Calculations on SbSeBr in P63mc (on the lattice of SbSeCl) with rev-vdW-DF2 yield a theoretical band gap of 0.76 eV. In the lab, unstrained SbSeBr (Pnma) shows a band gap of 1.92 eV (single crystal, photoconductivity spectrum).
Calculations on PdPtSr2 in Fm-3m, #225 with OFR2 yield a volume of 24.3 Å³/atom.
Calculations on AlIn6P7 in R3m, #160 with PET-OMat-S (machine-learned potential) yield a volume of 25.6 Å³/atom.
With PET-OMAD-S (machine-learned potential), we obtain for Sc2AsSe in P4/mmm, #123 a formation energy of -1.61 eV/atom.
Calculations on ZrLiCsF6 in P312, #149 with r2SCAN+rVV10 yield a formation energy of -3.69 eV/atom.
Calculations on CrPbF6 in R-3m, #166 with LDA yield a density of states within about 0.2 eV of the Fermi level of 0.801 states/eV per atom, a spin polarisation near the Fermi level of 100 % and a largest spin moment on one atom of 1.870 μB.
With HSE06, we obtain for SrMgZnN2 in I4mm a theoretical smallest direct gap of 1.095 eV.
With mBEEF, we obtain for ordered Sr0.75Ca0.25O in Pm-3m, #221 a theoretical smallest direct gap of 4.060 eV.
Calculations on PbSrBa2Te3S in Pm, #6 with PBEsol yield a theoretical band gap of 1.84 eV.
Calculations on diniobium carbide (Nb2C) in P-3m1, #164 with optB88-vdW yield a volume of 14.2 Å³/atom.
Calculations on CdCaSe2 in R-3m, #166 with PBEsol yield a lowest optical phonon at the zone centre (negative if imaginary) of 88.55 cm⁻¹, a mean electronic relative permittivity of 7.698 and a long-wavelength refractive index (mean over directions) of 2.775.
With HSE06, we obtain for Cs4Ba3SrBi4 in I-42m a density of 4.723 g/cm³, a mean distance to the nearest neighbour of 3.610 Å, a lattice constant a of 8.512 Å, a lattice constant c of 18.12 Å, a mean distance from Sr to its 4 nearest neighbours of 3.447 Å and a mean distance from Ba to its 4 nearest neighbours of 3.534 Å.
Calculations on Si3Ge2Sn in I-4m2 with PBEsol yield an elastic constant C44 of 56.33 GPa, a Poisson's ratio (Hill average) of 0.243, a Vickers hardness (empirical estimate) of 6.899 GPa, a longitudinal speed of sound in a polycrystal of 5.667 km/s, a transverse speed of sound in a polycrystal of 3.300 km/s and an elastic Debye temperature of 383.4 K.
Calculations on Be2Si in Fm-3m with PET-OMAD-S (machine-learned potential) yield a lowest optical phonon at the zone centre (negative if imaginary) of 365.4 cm⁻¹.
Calculations on GaCdCrF6 in P312, #149 with SevenNet-l3i5 (machine-learned potential) yield a bulk modulus of 30 GPa.
Calculations on ZrZnCu2S2Te2 in Fmm2, #42 (at 4 GPa) with HISS yield a theoretical smallest direct gap of 2.099 eV.
With HSE06, we obtain for Mg4PbSeTe4 in I4/mmm, #139 (at 4 GPa) a theoretical band gap of 0.86 eV.
With PET-MAD-S 1.6 (machine-learned potential), we obtain for In2Pd in R-3m, #166 (at the lattice parameters of AgIn2) (remark: doubtful: it relaxed to a cell whose proportions differ from the given one's by over 8%; without LO-TO splitting) a highest zone-center phonon of 130 cm-1.
With r2SCAN, we obtain for Sr4TeSe3 in Pmmm (remark: without LO-TO splitting) a highest zone-center phonon of 166 cm-1.
Calculations on AuPd3Ca2 in R-3m, #166 with PBEsol yield a volume of 18.9 Å³/atom.
With r2SCAN, we obtain for ordered In0.5Ga0.5As0.5Sb0.5 in R3m, #160 a formation energy of -0.22 eV/atom.
With PET-MAD-S 1.6 (machine-learned potential), we obtain for CdGaZn2Li in I-4m2, #119 a volume of 19.1 Å³/atom.
With rVV10, we obtain for zinc blende cadmium sulfide (uniaxial strain ε = +0.5% along [001]) an energy relative to the unstrained cell of 0.037 meV/atom and a uniaxial stress, positive in tension of 0.120 GPa.
Calculations on Al3B3As4Sb2 in P3m1, #156 with r2SCAN yield a volume of 20.0 Å³/atom.